{"formula": "Al₄N₃F₃", "sg": "C2, no. 5", "case": "ε_biax = +2% in the (001) plane", "xc": "GGA-PBE", "maximum first-shell bond length around aluminum [angstrom]": 2.233, "out-of-plane strain ε_⊥ for the (001) orientation [%]": -1.019}
{"formula": "GaAlIn₂As₄", "sg": "Pm, no. 6", "case": "uniaxial [100] strain of +0.5%", "xc": "GGA-PBEsol", "maximum first-shell bond length around aluminum [angstrom]": 2.476, "average lateral strain [%]": -0.131}
{"formula": "Al₅CuCo", "sg": "Cm, no. 8", "case": "ε_biax = +1% in the (010) plane", "xc": "GGA-PBEsol", "maximum first-shell bond length around aluminum [angstrom]": 3.105, "out-of-plane strain ε_⊥ for the (010) orientation [%]": -0.998}
{"formula": "YAl3N4", "sg": "Cmmm", "xc": "GGA-PBE", "maximum first-shell bond length around aluminum [angstrom]": 2.179}
{"formula": "Al₃In₃Ag₂Co₂", "sg": "Pm, no. 6", "case": "ε_biax = -1.5% in the (001) plane", "xc": "GGA-PBEsol", "maximum first-shell bond length around aluminum [angstrom]": 3.089, "out-of-plane strain ε_⊥ for the (001) orientation [%]": 2.002}
{"formula": "AlGa₃B₂N₆", "sg": "Cm, no. 8", "case": "2.5 GPa", "xc": "r²SCAN", "maximum first-shell bond length around aluminum [angstrom]": 1.884, "dilatation ΔV/V [%]": -1.067}
{"formula": "Al8P7As", "sg": "Cm", "case": "+2% biaxial strain in the (010) plane", "xc": "GGA-PBEsol", "maximum first-shell bond length around aluminum [angstrom]": 2.665, "out-of-plane strain ε_⊥ for the (010) orientation [%]": -1.112}
{"formula": "Al₆TaNb", "sg": "C2/m, no. 12", "case": "ε_biax = +1% in the (001) plane", "xc": "GGA-PBE", "maximum first-shell bond length around aluminum [angstrom]": 2.917, "out-of-plane strain ε_⊥ for the (001) orientation [%]": -0.545}
{"formula": "CoAl7", "sg": "P2/m", "case": "-1.5% biaxial strain in the (001) plane", "xc": "GGA-PBEsol", "maximum first-shell bond length around aluminum [angstrom]": 2.983, "out-of-plane strain ε_⊥ for the (001) orientation [%]": 1.599}
{"formula": "Al₂PAs", "sg": "Pmn2₁, no. 31", "case": "ε_biax = -0.8% in the (001) plane", "xc": "GGA-PBEsol", "maximum first-shell bond length around aluminum [angstrom]": 2.450, "out-of-plane strain ε_⊥ for the (001) orientation [%]": 0.418}
{"formula": "Al₄P₂AsSb", "sg": "Pmm2, no. 25", "case": "1.5 GPa", "xc": "GGA-PBE", "maximum first-shell bond length around aluminum [angstrom]": 2.622, "dilatation ΔV/V [%]": -2.076}
{"formula": "AlGa₃O₆", "sg": "Cm, no. 8", "case": "uniaxial [010] strain of -1%", "xc": "GGA-PBEsol", "maximum first-shell bond length around aluminum [angstrom]": 1.811, "average lateral strain [%]": 0.287}
{"formula": "AlGa₄As₅", "sg": "Imm2, no. 44", "case": "uniaxial [010] strain of +0.75%", "xc": "r²SCAN", "maximum first-shell bond length around aluminum [angstrom]": 2.461}
{"formula": "GaAlIn₃As₅", "sg": "Cm, no. 8", "case": "uniaxial [010] strain of +1%", "xc": "GGA-PBEsol", "maximum first-shell bond length around aluminum [angstrom]": 2.492, "average lateral strain [%]": -0.269}
{"formula": "AlIn₂P₂Sb", "sg": "Imm2, no. 44", "xc": "r²SCAN", "maximum first-shell bond length around aluminum [angstrom]": 2.634}
{"formula": "Al₂CuB₆", "sg": "C2/m, no. 12", "case": "ε_biax = -2.4% in the (001) plane", "xc": "GGA-PBEsol", "maximum first-shell bond length around aluminum [angstrom]": 2.483, "out-of-plane strain ε_⊥ for the (001) orientation [%]": 2.900}
{"formula": "Ga2AlPAs2", "sg": "Pm", "case": "-2% biaxial strain in the (001) plane", "xc": "GGA-PBEsol", "maximum first-shell bond length around aluminum [angstrom]": 2.453, "out-of-plane strain ε_⊥ for the (001) orientation [%]": 0.991}
{"formula": "AlGaInN₃", "sg": "Cm, no. 8", "case": "ε_biax = +1.2% in the (010) plane", "xc": "GGA-PBE", "maximum first-shell bond length around aluminum [angstrom]": 1.985, "out-of-plane strain ε_⊥ for the (010) orientation [%]": -0.749}
{"formula": "CuAl₂", "sg": "C2/m, no. 12", "case": "ε_biax = +0.5% in the (001) plane", "xc": "r²SCAN", "maximum first-shell bond length around aluminum [angstrom]": 2.859, "out-of-plane strain ε_⊥ for the (001) orientation [%]": -0.459}
{"formula": "InAl₂GaO₆", "sg": "Cm, no. 8", "case": "ε_biax = -1% in the (001) plane", "xc": "GGA-PBE", "maximum first-shell bond length around aluminum [angstrom]": 2.043, "out-of-plane strain ε_⊥ for the (001) orientation [%]": 0.818}
{"formula": "AlB₂N₃", "sg": "Fmm2, no. 42", "case": "2 GPa", "xc": "r²SCAN+rVV10", "maximum first-shell bond length around aluminum [angstrom]": 1.791, "dilatation ΔV/V [%]": -4.377}
{"formula": "GaAl2P3", "sg": "C222", "xc": "GGA-PBEsol", "maximum first-shell bond length around aluminum [angstrom]": 2.367}
{"formula": "Al₃In₂CuO₈", "sg": "Cm, no. 8", "case": "ε_biax = +1.6% in the (001) plane", "xc": "GGA-PBE", "maximum first-shell bond length around aluminum [angstrom]": 2.016, "out-of-plane strain ε_⊥ for the (001) orientation [%]": -1.664}
{"formula": "SnAl₆ZnN₈", "sg": "Pm, no. 6", "case": "uniaxial [010] strain of -1.5%", "xc": "GGA-PBE", "maximum first-shell bond length around aluminum [angstrom]": 1.958, "average lateral strain [%]": 0.352}
{"formula": "Ga₂Al₂SiO₈", "sg": "C2/m, no. 12", "case": "uniaxial [100] strain of -0.8%", "xc": "GGA-PBEsol", "maximum first-shell bond length around aluminum [angstrom]": 1.981, "average lateral strain [%]": 0.194}
{"formula": "Al₄O₅", "sg": "Cmcm, no. 63", "case": "2.5 GPa", "xc": "GGA-PBEsol", "maximum first-shell bond length around aluminum [angstrom]": 1.947, "dilatation ΔV/V [%]": -1.966}
{"formula": "AlGa₃N₄", "sg": "Pm, no. 6", "case": "ε_biax = -2.25% in the (001) plane", "xc": "GGA-PBE", "maximum first-shell bond length around aluminum [angstrom]": 1.899, "out-of-plane strain ε_⊥ for the (001) orientation [%]": 1.409}
{"formula": "GaAl", "sg": "C2/m", "case": "+1% biaxial strain in the (001) plane", "xc": "r²SCAN", "maximum first-shell bond length around aluminum [angstrom]": 3.004, "out-of-plane strain ε_⊥ for the (001) orientation [%]": -0.658}
{"formula": "Al₂CdSe₂Te₂", "sg": "C2, no. 5", "case": "ε_biax = +1.5% in the (001) plane", "xc": "GGA-PBEsol", "maximum first-shell bond length around aluminum [angstrom]": 2.633, "out-of-plane strain ε_⊥ for the (001) orientation [%]": -0.988}
{"formula": "BaZrAl8", "sg": "C2/m", "case": "+1.2% uniaxial strain along [010]", "xc": "r²SCAN", "maximum first-shell bond length around aluminum [angstrom]": 3.303, "average lateral strain [%]": -0.340}
{"formula": "AlGa₂As₃", "sg": "Imm2, no. 44", "xc": "r²SCAN", "maximum first-shell bond length around aluminum [angstrom]": 2.457}
{"formula": "InAlPSb", "sg": "Pmm2", "case": "+0.75% uniaxial strain along [100]", "xc": "GGA-PBEsol", "maximum first-shell bond length around aluminum [angstrom]": 2.635, "average lateral strain [%]": -0.207}